First-principles data

compound	space group	system	functional	remark	energy of substitution [eV]
Co2Al5	P63/mmc, no. 194	substitutional Ga impurity at the Co site (12-fold site), 1 in 8	r²SCAN	-	2.44
fluorite-type PtIn2	-	substitutional Hf impurity at the Pt site, 1 in 8	PET-OMat-S (machine-learned potential)	-	3.14
ZrPd6Bi	P4/mmm, no. 123	substitutional Cd impurity at the Bi site, 1 in 4	PBEsol	-	-1.03
YB6	Pm-3m, no. 221	substitutional In impurity at the Y site, 1 in 8	SevenNet-0 (machine-learned potential)	-	4.06
RuCo2Ni3Al6	Pmm2, no. 25	substitutional Ga impurity at the Ni site (next to 8 Al, 5 Ni and 1 Ru), 1 in 6	PET-OMat-S (machine-learned potential)	-	1.69
Cu2ZnSnS4	I-4, no. 82	substitutional Re impurity at the Cu site (site 2 of 2), 1 in 8	BEEF-vdW	doubtful: it includes the strain energy of another functional's geometry	2.87
MnCo2Al	Fm-3m	Ru substituting for Co, 1 in 16	PBEsol	-	0.23
Ti2NbCo6Pt3	Pm, no. 6	substitutional Ni impurity at the Pt site (next to 8 Co, 2 Nb and 2 Ti), 1 in 6	HSE06	doubtful: it includes the strain energy of another functional's geometry	-6.24